Relaxed structures from a DFT study of Ta(NtBu)(NEt2)3 adsorbed on bare Ti(0001)

They can include metastable forms and reference structures, such as a clean host or a free molecule. Learned potentials proposed many of the starting structures, and made any amorphous part.

A slab (C16H39N4TaTi84, net moment 11 μB), relaxed in rev-vdW-DF2 with the first 42 atoms held:
144
Lattice="13.3675 0 0 -6.6838 11.5766 0 0 0 30.8884" pbc="T T F"
Ti 4.456 0 4.982
Ti 7.321 0.551 4.982
Ti 10.185 1.103 4.982
Ti -0.318 1.654 4.982
Ti 2.546 2.205 4.982
Ti 5.41 2.756 4.982
Ti 8.275 3.308 4.982
Ti -2.228 3.859 4.982
Ti 0.637 4.41 4.982
Ti 3.501 4.961 4.982
Ti 6.365 5.513 4.982
Ti 9.23 6.064 4.982
Ti -1.273 6.615 4.982
Ti 1.591 7.166 4.982
Ti 4.456 7.718 4.982
Ti 7.321 8.269 4.982
Ti -3.183 8.82 4.982
Ti -0.318 9.371 4.982
Ti 2.546 9.923 4.982
Ti 5.411 10.474 4.982
Ti -5.093 11.025 4.982
Ti 8.912 0 7.287
Ti 11.777 0.551 7.287
Ti 1.273 1.103 7.287
Ti 4.137 1.654 7.287
Ti 7.002 2.205 7.287
Ti 9.866 2.756 7.287
Ti -0.637 3.308 7.287
Ti 2.228 3.859 7.287
Ti 5.093 4.41 7.287
Ti 7.957 4.961 7.287
Ti -2.546 5.513 7.287
Ti 0.318 6.064 7.287
Ti 3.183 6.615 7.287
Ti 6.047 7.166 7.287
Ti -4.456 7.718 7.287
Ti -1.591 8.269 7.287
Ti 1.273 8.82 7.287
Ti 4.137 9.371 7.287
Ti 7.002 9.923 7.287
Ti -3.501 10.474 7.287
Ti -0.637 11.025 7.287
Ti 7.375 0.622 9.638
Ti 10.226 0.984 9.633
Ti 2.633 2.263 9.604
Ti 3.495 4.996 9.626
Ti 6.403 5.537 9.645
Ti 9.172 6.003 9.579
Ti 7.223 8.335 9.614
Ti 5.525 10.588 9.629
Ti -5.013 10.914 9.643
Ti -2.289 11.532 9.626
Ti -0.377 1.767 9.713
Ti 5.459 2.687 9.667
Ti 8.23 3.344 9.675
Ti -2.122 3.889 9.688
Ti -1.318 6.618 9.726
Ti 1.635 7.192 9.662
Ti 4.424 7.65 9.7
Ti -0.278 9.22 9.738
Ti 2.406 9.915 9.679
Ti 0.709 4.348 9.77
Ti -3.069 8.818 9.772
Ti 1.321 1.102 11.659
Ti 9.86 2.692 11.7
Ti 5.098 4.384 11.747
Ti 8.828 7.683 11.696
Ti 4.143 9.494 11.659
Ti -0.623 10.99 11.678
Ti 4.163 1.571 11.82
Ti -2.734 5.577 11.794
Ti 6.09 7.158 11.82
Ti 7.003 9.953 11.83
Ti 2.206 11.561 11.842
Ti 11.774 0.621 11.882
Ti 7.014 2.18 11.902
Ti 2.393 3.781 11.925
Ti 7.926 4.966 11.897
Ti 3.077 6.538 11.924
Ti 0.33 6.094 11.959
Ti -3.474 10.489 12.001
Ti -0.719 3.506 12.152
Ti -1.491 8.2 12.3
Ti 1.347 8.708 12.255
H -2.327 4.047 13.204
H 4.231 7.662 13.422
H -3.926 9.232 13.704
H 2.091 2.734 13.774
N -0.337 4.915 13.869
H -2.261 5.788 13.858
H 2.228 4.572 13.981
C -1.792 4.784 14.034
H -0.165 2.776 14.128
H -2.654 10.547 14.099
H 3.179 6.45 14.298
C 1.797 3.628 14.402
C 3.789 7.365 14.425
N -1.41 8.108 14.354
N 1.666 8.761 14.421
H 2.49 11.446 14.351
C 0.299 3.737 14.546
Ta 0.255 7.099 14.543
C -3.311 9.738 14.503
H 0.167 10.225 14.595
H -3.858 7.059 14.849
H 3.63 9.439 14.831
H 4.658 7.109 15.049
C 3.015 8.534 14.998
C 1.081 9.941 15.138
C -2.461 8.69 15.244
H -4.041 10.208 15.179
C -2.382 4.205 15.323
H 9.894 4.328 15.271
C 1.971 11.174 15.292
H 11.191 3.13 15.431
H 2.315 3.447 15.351
H 8.023 0.455 15.571
H -0.002 3.727 15.605
C -3.419 7.582 15.716
H 2.91 5.511 16.015
H 2.915 8.407 16.095
H 2.746 11.054 16.062
H -2.014 4.736 16.214
H 0.78 9.623 16.157
H -1.39 10.366 16.164
N 1.013 6.343 16.309
H -2.902 6.843 16.346
H -4.242 8.014 16.307
C -1.899 9.442 16.468
C 2.252 5.773 16.851
H -0.927 6.895 16.865
H -1.198 8.835 17.049
H -2.731 9.722 17.132
H 1.465 3.766 17.278
C -0.012 6.501 17.346
H 2.799 6.544 17.431
C 2.086 4.542 17.75
H -0.313 5.513 17.753
H 3.075 4.105 17.953
H 0.705 8.406 18.136
C 0.375 7.423 18.506
H 1.63 4.786 18.72
H 1.194 6.999 19.104
H -0.483 7.574 19.178

A slab (C16H39N4TaTi84), relaxed in vdW-DF2 with the first 42 atoms held:
144
Lattice="13.6305 0 0 -6.8152 11.8044 0 0 0 31.496" pbc="T T F"
Ti 4.544 0 5.08
Ti 7.465 0.562 5.08
Ti 10.386 1.125 5.08
Ti -0.324 1.687 5.08
Ti 2.596 2.248 5.08
Ti 5.517 2.81 5.08
Ti 8.438 3.373 5.08
Ti -2.272 3.935 5.08
Ti 0.649 4.497 5.08
Ti 3.57 5.059 5.08
Ti 6.49 5.622 5.08
Ti 9.411 6.183 5.08
Ti -1.298 6.745 5.08
Ti 1.623 7.307 5.08
Ti 4.544 7.87 5.08
Ti 7.465 8.432 5.08
Ti -3.245 8.994 5.08
Ti -0.324 9.556 5.08
Ti 2.596 10.118 5.08
Ti 5.517 10.68 5.08
Ti -5.193 11.242 5.08
Ti 9.087 0 7.43
Ti 12.008 0.562 7.43
Ti 1.298 1.125 7.43
Ti 4.218 1.687 7.43
Ti 7.139 2.248 7.43
Ti 10.06 2.81 7.43
Ti -0.649 3.373 7.43
Ti 2.272 3.935 7.43
Ti 5.193 4.497 7.43
Ti 8.114 5.059 7.43
Ti -2.596 5.622 7.43
Ti 0.324 6.183 7.43
Ti 3.245 6.745 7.43
Ti 6.166 7.307 7.43
Ti -4.544 7.87 7.43
Ti -1.623 8.432 7.43
Ti 1.298 8.994 7.43
Ti 4.218 9.556 7.43
Ti 7.139 10.118 7.43
Ti -3.57 10.68 7.43
Ti -0.649 11.242 7.43
Ti 4.508 0.015 9.79
Ti 7.496 0.62 9.817
Ti 10.441 1.057 9.835
Ti -0.319 1.674 9.804
Ti 2.593 2.259 9.827
Ti 3.59 5.093 9.836
Ti 9.413 6.112 9.772
Ti 4.544 7.828 9.828
Ti 7.423 8.463 9.821
Ti 5.55 10.733 9.805
Ti 5.509 2.793 9.863
Ti 8.395 3.372 9.858
Ti -2.233 3.954 9.862
Ti 6.539 5.626 9.851
Ti 1.604 7.344 9.942
Ti 2.474 10.074 9.908
Ti -5.15 11.158 9.864
Ti 0.648 4.607 9.982
Ti -1.297 6.768 9.99
Ti -3.115 8.995 9.982
Ti -0.29 9.454 9.976
Ti 9.054 7.787 11.932
Ti 4.226 9.581 11.927
Ti -0.653 11.25 11.945
Ti 9.068 0.027 12.021
Ti 1.31 1.106 12.006
Ti 10.032 2.773 11.99
Ti -0.623 3.277 12.024
Ti 2.352 3.923 12.024
Ti 5.217 4.512 12.029
Ti -2.699 5.679 12.045
Ti 6.182 7.302 12.047
Ti 7.08 10.111 12.04
Ti 12.045 0.575 12.078
Ti 4.221 1.669 12.058
Ti 7.122 2.244 12.098
Ti 8.14 5.067 12.091
Ti 3.191 6.796 12.078
Ti -3.483 10.759 12.104
Ti 0.394 6.353 12.488
Ti -1.515 8.464 12.682
Ti 1.351 8.963 12.725
H -1.761 4.296 13.905
H -4.107 9.486 14.019
H 4.272 8.141 14.198
H 2.526 4.664 14.332
H -2.247 5.945 14.389
H -3.012 10.854 14.488
H 8.966 0.33 14.674
C -1.632 5.089 14.688
N -0.195 5.536 14.717
H 0.322 3.477 14.849
N -1.567 8.474 14.803
N 1.603 9.325 14.934
C -3.602 10.002 14.855
H 0.001 10.716 14.992
Ta 0.153 7.617 15.236
C 3.854 8.051 15.211
C 2.117 4.535 15.341
H 3.329 7.098 15.253
H -4.014 7.3 15.265
H 3.535 10.152 15.261
C 0.596 4.416 15.356
H -4.399 10.402 15.488
C 8.527 0.049 15.637
C 2.978 9.258 15.559
C 0.914 10.536 15.559
C -2.71 9.019 15.651
H 2.553 3.624 15.76
H 10.3 4.38 15.805
H 7.838 0.85 15.92
H 2.473 5.38 15.926
H 4.708 8.008 15.895
C -2.255 4.479 15.966
C -3.628 7.858 16.123
H -1.858 3.486 16.18
H 9.329 0.017 16.376
H 0.28 4.315 16.401
H -1.753 10.779 16.537
H 2.857 9.312 16.649
H 0.622 10.275 16.587
H -4.482 8.257 16.679
H -2.094 5.114 16.839
H -3.103 7.16 16.775
C -2.201 9.841 16.869
H 2.821 7.113 17.212
N 0.723 7.26 17.228
H -1.462 9.302 17.451
H -3.04 10.084 17.526
H -1.345 7.207 17.614
C 2.02 7.068 17.94
H 1.945 4.877 18.118
C -0.418 7.04 18.162
H -0.451 5.988 18.48
H 2.188 7.906 18.631
C 2.173 5.747 18.735
H 3.208 5.658 19.074
H -0.277 8.986 19.169
C -0.424 7.935 19.424
H 1.534 5.713 19.619
H -1.384 7.838 19.938
H 0.359 7.649 20.128

A slab (C16H39N4TaTi84, net moment 10.8 μB), relaxed in rev-vdW-DF2 with the first 42 atoms held:
144
Lattice="13.3675 0 0 -6.6838 11.5766 0 0 0 30.8884" pbc="T T F"
Ti 4.456 0 4.982
Ti 7.321 0.551 4.982
Ti 10.185 1.103 4.982
Ti -0.318 1.654 4.982
Ti 2.546 2.205 4.982
Ti 5.41 2.756 4.982
Ti 8.275 3.308 4.982
Ti -2.228 3.859 4.982
Ti 0.637 4.41 4.982
Ti 3.501 4.961 4.982
Ti 6.365 5.513 4.982
Ti 9.23 6.064 4.982
Ti -1.273 6.615 4.982
Ti 1.591 7.166 4.982
Ti 4.456 7.718 4.982
Ti 7.321 8.269 4.982
Ti -3.183 8.82 4.982
Ti -0.318 9.371 4.982
Ti 2.546 9.923 4.982
Ti 5.411 10.474 4.982
Ti -5.093 11.025 4.982
Ti 8.912 0 7.287
Ti 11.777 0.551 7.287
Ti 1.273 1.103 7.287
Ti 4.137 1.654 7.287
Ti 7.002 2.205 7.287
Ti 9.866 2.756 7.287
Ti -0.637 3.308 7.287
Ti 2.228 3.859 7.287
Ti 5.093 4.41 7.287
Ti 7.957 4.961 7.287
Ti -2.546 5.513 7.287
Ti 0.318 6.064 7.287
Ti 3.183 6.615 7.287
Ti 6.047 7.166 7.287
Ti -4.456 7.718 7.287
Ti -1.591 8.269 7.287
Ti 1.273 8.82 7.287
Ti 4.137 9.371 7.287
Ti 7.002 9.923 7.287
Ti -3.501 10.474 7.287
Ti -0.637 11.025 7.287
Ti 2.625 2.304 9.643
Ti 5.49 2.776 9.637
Ti 3.395 5.028 9.62
Ti 6.242 5.551 9.595
Ti -1.356 6.562 9.644
Ti 1.681 7.262 9.573
Ti 4.479 7.825 9.627
Ti 7.308 8.25 9.623
Ti 2.552 10.011 9.614
Ti -4.966 10.96 9.614
Ti 7.267 0.48 9.669
Ti 10.246 1.117 9.699
Ti 8.334 3.161 9.736
Ti 11.122 3.804 9.747
Ti 0.619 4.295 9.69
Ti 9.213 6.036 9.662
Ti -3.095 8.803 9.709
Ti -0.351 9.215 9.732
Ti -2.237 11.552 9.653
Ti -0.342 1.704 9.769
Ti 5.479 10.6 9.783
Ti 1.367 1.07 11.705
Ti 7.748 4.909 11.746
Ti 0.491 6.139 11.672
Ti 4.149 1.592 11.801
Ti 4.999 4.342 11.777
Ti 3.258 6.655 11.807
Ti 6.038 7.17 11.762
Ti 8.889 7.751 11.793
Ti 1.366 8.878 11.792
Ti 4.126 9.455 11.82
Ti 7.154 9.96 11.786
Ti -0.691 10.902 11.824
Ti 8.86 0.126 11.899
Ti 6.92 2.151 11.91
Ti 2.256 3.921 11.875
Ti -3.422 10.391 11.906
Ti -2.629 5.493 11.983
Ti -1.56 8.05 12.023
Ti -0.749 3.569 12.213
Ti 11.963 0.647 12.308
Ti 9.778 2.826 12.29
H 10.252 1.103 12.647
H 1.964 5.612 12.843
H 6.551 3.833 12.863
H 11.052 3.817 13.174
C -0.912 5.753 13.222
H -0.296 6.781 13.292
C 9.026 4.903 13.563
H 8.11 5.588 13.617
H 1.497 2.951 13.659
H 5.715 9.427 13.691
H 2.19 10.898 13.712
C 8.381 1.586 13.813
H 9.838 5.63 13.871
H 7.355 1.962 14.066
C 8.536 0.184 14.394
N 9.362 2.535 14.368
H -5.64 10.928 14.413
N 12.004 0.521 14.455
N -0.368 3.672 14.472
H 4.125 9.662 14.516
C -0.697 5.128 14.606
Ta 11.418 2.326 14.709
C 1.02 3.216 14.666
C 8.846 3.884 14.712
C 5.219 9.634 14.676
H 0.909 11.402 14.829
H 7.773 3.799 14.955
H 2.146 5.07 14.992
H 0.984 2.212 15.122
H 9.328 0.175 15.158
H -1.606 5.198 15.239
H 0.106 5.642 15.163
H 5.448 8.764 15.31
C 5.727 10.941 15.295
C -6.111 10.901 15.414
H 2.964 3.575 15.468
C 1.99 4.087 15.455
H 9.372 4.217 15.623
H 7.589 9.985 15.928
H 0.943 0.191 15.983
H 8.412 2.073 16.531
H 1.661 4.224 16.495
N 11.282 2.795 16.724
H 4.032 10.875 16.67
C 5.123 11.007 16.709
H -0.392 4.06 16.753
H 12.024 0.391 17.188
H 9.305 0.711 17.247
H 5.537 10.196 17.328
C 8.995 1.751 17.4
C -0.998 3.484 17.455
H 0.487 1.891 17.578
C 10.178 2.656 17.703
H 9.794 3.676 17.924
H -1.448 4.224 18.147
C -0.077 2.555 18.249
H 8.325 1.769 18.273
H 10.617 2.302 18.655
H 0.648 3.145 18.83
H -0.634 1.924 18.958

A slab (C16H39N4TaTi84), relaxed in vdW-DF2 with the first 42 atoms held:
144
Lattice="13.6305 0 0 -6.8152 11.8044 0 0 0 31.496" pbc="T T F"
Ti 4.544 0 5.08
Ti 7.465 0.562 5.08
Ti 10.386 1.125 5.08
Ti -0.324 1.687 5.08
Ti 2.596 2.248 5.08
Ti 5.517 2.81 5.08
Ti 8.438 3.373 5.08
Ti -2.272 3.935 5.08
Ti 0.649 4.497 5.08
Ti 3.57 5.059 5.08
Ti 6.49 5.622 5.08
Ti 9.411 6.183 5.08
Ti -1.298 6.745 5.08
Ti 1.623 7.307 5.08
Ti 4.544 7.87 5.08
Ti 7.465 8.432 5.08
Ti -3.245 8.994 5.08
Ti -0.324 9.556 5.08
Ti 2.596 10.118 5.08
Ti 5.517 10.68 5.08
Ti -5.193 11.242 5.08
Ti 9.087 0 7.43
Ti 12.008 0.562 7.43
Ti 1.298 1.125 7.43
Ti 4.218 1.687 7.43
Ti 7.139 2.248 7.43
Ti 10.06 2.81 7.43
Ti -0.649 3.373 7.43
Ti 2.272 3.935 7.43
Ti 5.193 4.497 7.43
Ti 8.114 5.059 7.43
Ti -2.596 5.622 7.43
Ti 0.324 6.183 7.43
Ti 3.245 6.745 7.43
Ti 6.166 7.307 7.43
Ti -4.544 7.87 7.43
Ti -1.623 8.432 7.43
Ti 1.298 8.994 7.43
Ti 4.218 9.556 7.43
Ti 7.139 10.118 7.43
Ti -3.57 10.68 7.43
Ti -0.649 11.242 7.43
Ti 4.499 0.012 9.839
Ti 7.435 0.517 9.845
Ti 2.667 2.343 9.823
Ti 5.584 2.812 9.825
Ti 3.498 5.104 9.82
Ti 6.466 5.627 9.824
Ti 1.706 7.359 9.774
Ti 4.547 7.873 9.775
Ti 7.385 8.485 9.822
Ti -3.168 9.034 9.85
Ti 2.581 10.191 9.792
Ti -5.116 11.168 9.803
Ti 10.421 1.111 9.906
Ti 11.329 3.94 9.915
Ti 0.631 4.379 9.895
Ti 9.384 6.184 9.874
Ti -1.403 6.692 9.865
Ti -0.351 9.411 9.896
Ti 5.589 10.819 9.917
Ti -0.422 1.737 10.043
Ti 8.54 3.292 10.025
Ti 1.428 1.104 11.931
Ti 0.465 6.253 11.948
Ti 4.242 9.59 11.931
Ti 4.24 1.659 12.045
Ti 5.161 4.441 12.007
Ti 3.318 6.781 12.047
Ti 6.136 7.337 11.99
Ti -4.573 7.951 11.963
Ti 1.365 9.018 12.005
Ti -0.731 11.134 12.011
Ti 7.079 2.183 12.128
Ti 2.321 3.991 12.103
Ti 8.006 5.076 12.113
Ti 7.232 10.209 12.068
Ti -3.522 10.63 12.125
Ti 2.181 11.798 12.115
Ti -1.667 8.247 12.184
Ti -2.73 5.539 12.285
Ti -0.744 3.586 12.379
Ti 10.162 2.522 12.511
Ti 12.362 0.639 12.844
H 10.525 0.716 12.92
H 6.697 3.886 13.091
H 2.026 5.727 13.063
H 11.265 3.835 13.317
C -0.952 5.861 13.523
H -0.393 6.879 13.581
C 8.618 1.598 14.105
C 9.171 5.165 14.061
H 1.994 11.13 14.097
H 7.592 1.967 14.287
H 8.336 5.874 14.258
H 1.595 4.233 14.373
H 10.051 5.729 14.413
H 7.1 10.148 14.526
N 9.561 2.628 14.612
C 8.751 0.212 14.777
H 1.267 2.554 14.838
N -0.403 3.827 14.929
C -0.807 5.295 14.95
H 5.401 9.775 14.931
N 12.455 0.724 15.01
C 8.926 3.951 15.009
C 1.065 3.594 15.095
H 7.851 3.792 15.102
Ta 11.663 2.486 15.168
C 6.355 10.127 15.331
H 9.657 0.154 15.378
H 1.068 11.795 15.403
H -1.742 5.371 15.523
H -0.059 5.852 15.526
H 1.468 0.307 15.57
H 9.303 4.19 16.007
C 6.218 11.519 15.985
H 6.711 9.394 16.062
C 0.81 0.184 16.435
H 2.776 3.776 16.381
C 1.694 3.911 16.468
H 8.4 1.919 16.799
H 1.514 4.944 16.772
H 4.321 10.964 16.919
H 0.751 1.133 16.969
H -5.554 11.249 17.103
N 11.197 2.898 17.181
C 5.297 11.352 17.222
H 1.333 3.246 17.251
H -0.756 4.193 17.306
H 9.389 0.664 17.562
H 11.966 0.494 17.74
C 8.951 1.653 17.696
H 5.743 10.636 17.918
C -1.487 3.758 17.975
C 10.006 2.693 18.075
H 9.51 3.669 18.203
H -2.058 4.596 18.403
H 8.232 1.588 18.517
H -0.141 2.205 18.736
H 10.375 2.418 19.068
C -0.731 3.04 19.117
H -0.046 3.747 19.596
H -1.398 2.656 19.889

A slab (Ti84, net moment 14.7 μB), relaxed in rev-vdW-DF2 with the first 42 atoms held:
84
Lattice="13.3675 0 0 -6.6838 11.5766 0 0 0 30.8884" pbc="T T F"
Ti 4.456 0 4.982
Ti 7.321 0.551 4.982
Ti 10.185 1.103 4.982
Ti -0.318 1.654 4.982
Ti 2.546 2.205 4.982
Ti 5.41 2.756 4.982
Ti 8.275 3.308 4.982
Ti -2.228 3.859 4.982
Ti 0.637 4.41 4.982
Ti 3.501 4.961 4.982
Ti 6.365 5.513 4.982
Ti 9.23 6.064 4.982
Ti -1.273 6.615 4.982
Ti 1.591 7.166 4.982
Ti 4.456 7.718 4.982
Ti 7.321 8.269 4.982
Ti -3.183 8.82 4.982
Ti -0.318 9.371 4.982
Ti 2.546 9.923 4.982
Ti 5.411 10.474 4.982
Ti -5.093 11.025 4.982
Ti 8.912 0 7.287
Ti 11.777 0.551 7.287
Ti 1.273 1.103 7.287
Ti 4.137 1.654 7.287
Ti 7.002 2.205 7.287
Ti 9.866 2.756 7.287
Ti -0.637 3.308 7.287
Ti 2.228 3.859 7.287
Ti 5.093 4.41 7.287
Ti 7.957 4.961 7.287
Ti -2.546 5.513 7.287
Ti 0.318 6.064 7.287
Ti 3.183 6.615 7.287
Ti 6.047 7.166 7.287
Ti -4.456 7.718 7.287
Ti -1.591 8.269 7.287
Ti 1.273 8.82 7.287
Ti 4.137 9.371 7.287
Ti 7.002 9.923 7.287
Ti -3.501 10.474 7.287
Ti -0.637 11.025 7.287
Ti 4.439 0.003 9.679
Ti 7.343 0.55 9.68
Ti 10.184 1.071 9.679
Ti -0.335 1.657 9.682
Ti 2.569 2.204 9.681
Ti 5.408 2.723 9.679
Ti 8.258 3.313 9.679
Ti -2.206 3.858 9.681
Ti 0.635 4.377 9.678
Ti 3.485 4.967 9.678
Ti 6.387 5.511 9.681
Ti 9.227 6.033 9.678
Ti -1.29 6.619 9.68
Ti 1.612 7.163 9.682
Ti 4.45 7.688 9.68
Ti 7.303 8.273 9.679
Ti -3.164 8.818 9.682
Ti -0.321 9.34 9.68
Ti 2.529 9.927 9.679
Ti 5.43 10.473 9.681
Ti -5.094 10.994 9.678
Ti 11.777 0.54 11.844
Ti 1.275 1.091 11.808
Ti 7.005 2.196 11.842
Ti 9.867 2.744 11.807
Ti 2.229 3.85 11.842
Ti 5.092 4.397 11.807
Ti -2.547 5.502 11.842
Ti 0.318 6.049 11.808
Ti 6.047 7.157 11.84
Ti 8.909 7.705 11.809
Ti 1.275 8.81 11.841
Ti 4.138 9.361 11.809
Ti -3.499 10.464 11.843
Ti -0.635 11.016 11.808
Ti 4.141 1.641 11.861
Ti -0.634 3.297 11.861
Ti 7.96 4.95 11.861
Ti 3.184 6.602 11.862
Ti -1.591 8.257 11.861
Ti 7.006 9.911 11.858
Ti 2.231 11.565 11.861
